compound; system; method; remark; result
amorphous InGaZnO4 quenched at 270 K/ps; "Ga atom (bonded to 4 O; 3.52 Å from the defect) at an O vacancy holding one H (charge +1; as H on metal; the missing O was bonded to 1 In and 2 Ga; nearest metals Ga at 1.8 Å, Ga at 2.0 Å, In at 2.5 Å, In at 3.2 Å and Zn at 3.2 Å)"; LAK on r2SCAN geometries; "such values missed their lab check; a learned potential made the glass; includes a lasting rearrangement of the glass; the sign means little, as η is near 1"; ⁷¹Ga quadrupolar coupling constant C_Q 6.2 MHz
amorphous form of Ga2O3; "Ga atom (bonded to 4 O and 1 H; to 5 O without the defect; 2.01 Å from the defect) at an O vacancy holding one H (charge +1; as H on metal; the missing O was bonded to 3 Ga; nearest metals Ga at 1.7 Å, Ga at 2.0 Å, Ga at 2.0 Å, Ga at 2.9 Å and Ga at 3.1 Å)"; DFT-r2SCAN; "such values missed their lab check; a learned potential made the glass"; "⁷¹Ga quadrupolar coupling constant C_Q 14.0 MHz; asymmetry ηQ of the quadrupole coupling tensor 0.13"